First-principles data

Compound; System; Method; Remark; Result
a-InGaZnO4; hydroxyl's O at interstitial H (charge +1); r²SCAN with a full core hole; "such values missed their lab check; a learned potential made the glass; some sites aren't minima in HSE06; some sites include a lasting rearrangement of the glass"; "variability (1 SD) of the shift in the intensity-weighted mean energy of the O K-edge absorption across 61 sites 0.19 eV; first-moment (centroid) shift ΔE of the O K-edge absorption versus the same atom in the defect-free host, mean for the 4 sites coordinated to 1 Ga and 1 Zn 0.82 eV; first-moment (centroid) shift ΔE of the O K-edge absorption versus the same atom in the defect-free host, mean for the 7 sites coordinated to 1 Ga and 2 Zn 0.82 eV; first-moment (centroid) shift ΔE of the O K-edge absorption versus the same atom in the defect-free host, mean for the 6 sites coordinated to 2 In and 1 Ga 0.95 eV; first-moment (centroid) shift ΔE of the O K-edge absorption versus the same atom in the defect-free host, mean for the 4 sites coordinated to 2 In and 1 Zn 0.87 eV; shift of the centroid of the O K-edge absorption (relative to the same atom without the defect, mean over the 3 sites where it's bonded to 3 In) 0.87 eV"
dissociation C6H9NO6 ⇌ C6H8NO6⁻ + H⁺ in water; ligand, in any protonation state: nitrilotriacetate; ωB97M-V/SMD//B3LYP-D4 with no outer waters and a literature proton hydration energy; "this method missed its lab check; the method's mean absolute error on like measurements is 3.0 log units"; "acidity constant pK_a at 25 °C 1.1; standard reaction free energy ΔG° at 25 °C 6.4 kJ mol⁻¹"
gas-phase reaction [BCl2(NH2)]2 → 2 BCl2(NH2); -; ωB97M-V//PBE0-D3(BJ); not checked against measurements; "ΔH_298K of dissociation 66.5 kJ mol⁻¹; free energy change ΔG for the reaction at 298 K, 1 bar 6 kJ mol⁻¹; free energy change ΔG for the reaction at 500 K, 1 bar -37 kJ mol⁻¹; free energy change ΔG for the reaction at 700 K, 1 bar -79 kJ mol⁻¹"
wurtzite GaN with Ca on 16.7% of the cation sites and Zr on 16.7% of the cation sites; stress-free, one quasi-random Ga32Ca8Zr8N48 cell; PBEsol; the same calculation in r2SCAN+rVV10 missed its lab check; "optical dielectric constant normal to the c-axis 6.53; ε∞ parallel to c 6.66"
polar orthorhombic (Pca21) Hf0.5Zr0.5O2 with Y on 6.25% of the cation sites and compensating vacancies on 1.56% of the O sites; (111) film at +1% biaxial strain, one quasi-random Hf15Zr15Y2O63 cell, single domain, axis 1 the long one and 3 along the polarization as counted from fluorite; r²SCAN+rVV10; not checked against measurements; "stiffness coefficient C44 84 GPa; stiffness coefficient C55 74 GPa; stiffness coefficient C66 111 GPa"
gas-phase dissociative ionization e⁻ + ZrCl2(OtBu) → ZrCl(OtBu)⁺ + Cl + 2 e⁻; -; PBE0-D3(BJ)//ωB97X-D3(BJ); not checked against measurements; thermodynamic threshold energy at 0 K 11.57 eV
Gd,Sc-codoped m-Hf0.5Zr0.5O2 (P21/c), 3.12% Gd and 3.12% Sc per cation site, compensating V_O on 1.56% of O sites; zero stress, one Hf15Zr15GdScO63 special quasirandom structure (SQS); r²SCAN+rVV10; -; "mean static dielectric constant at fixed strain 18.3; smallest principal component of the clamped static dielectric tensor 15.2; intermediate principal value of the clamped static dielectric tensor 19.1; largest principal low-frequency dielectric constant, clamped (fixed strain) 20.5"
free pair of neutral manganese and mercury atoms; lowest-lying electronic state obtained; scalar-relativistic r²SCAN; -; "energy gap between the two lowest electronic configurations found at 1.8 Å 0.15 eV; energy gap between the two lowest electronic configurations found at 2 Å 0.03 eV; energy gap between the two lowest electronic configurations found at 2.2 Å 0.15 eV; energy gap between the two lowest electronic configurations found at 2.4 Å 0.35 eV; energy gap between the two lowest electronic configurations found at 2.6 Å 0.57 eV; energy gap between the two lowest electronic configurations found at 2.8 Å 0.78 eV"
Ti-doped wurtzite Zn0.67Mg0.33O with Ti on 2.08% of cation sites and charge-compensating vacancies on 2.08% of cation sites; zero stress, one Zn30Mg16TiO48 special quasirandom structure (SQS); HSE06; not checked against measurements; thickness-mode electromechanical coupling coefficient kt² 11.2 %
Pt in place of one Co atom 0.1 Å below the Co/Si-terminated CoSi(100) surface; -; RPBE on rescaled rev-vdW-DF2 geometries; the same calculation in rev-vdW-DF2 missed its lab check on pure metals; segregation energy E_seg with respect to the same type of site at a depth of 4.3 Å (negative if this site is favoured) -1.31 eV
α-cristobalite SiO2(101) with mixed OSiMe3/OH termination (2.4 and 2.4 nm⁻², respectively); etch step (*O)Si(CH3)3 + H2O(g) → (*O)Si(CH3)2(OH) + CH4(g) (H2O replacing CH3), surface unit cell of 1.63 nm²; r²SCAN+rVV10; not checked against measurements; "adsorption energy before reaction (negative if bound) -0.81 eV; overall reaction energy, separated reactants to separated products -1.64 eV; ΔE_rxn (separated reactants → adsorbed products, before desorption) -1.58 eV"
Ru(Me-amd)(CO)2 adsorbed on Al-terminated RuAl(100); Me-amd: N,N'-dimethylacetamidinate; r²SCAN+rVV10//rev-vdW-DF2; "the same calculation in rev-vdW-DF2 missed its lab check; some starts fell apart, so it may be short-lived"; energy of formation from Ru(s), CH4(g), NH3(g), H2O(g) and H2(g) 6.21 eV
the gas-phase ion-pair formation e⁻ + MoF4 → MoF3⁺ + F⁻ + e⁻; -; B2GP-PLYP-D3(BJ)//ωB97X-D3(BJ); not checked against measurements; thermodynamic threshold energy at 0 K 10.65 eV
gaseous BH2(OH2)⁻; in loosely held pieces, anion of: aquadihydridoboron; ωB97M-V//ωB97X-D3(BJ); -; multiplicity of the electronic ground state 1
amorphous In-Ga-Zn oxide (In:Ga:Zn = 3:1:2); O atom (bonded to 2 In and 2 Zn at 1.93 to 2.22 Å), defect-free, quenched sample 2; r²SCAN with semicore states; "such values missed their lab check; a learned potential made the glass"; ¹⁷O quadrupolar coupling constant C_Q 3.45 MHz
lone Cu adatom on the Si-alloyed Mo(110) surface, with Si in 25% of top-layer sites; -; transition-state theory on r²SCAN+rVV10; "not checked against measurements; the added element's arrangement is assumed; the prefactor is assumed, and may be tenfold off"; "exchange rate per path with a surface atom at 25 °C 0.089 s⁻¹; exchange rate per path with a surface atom at 100 °C 46 s⁻¹; exchange rate per path with a surface atom at 250 °C 57000 s⁻¹; exchange rate per path with a surface atom at 400 °C 3e+06 s⁻¹"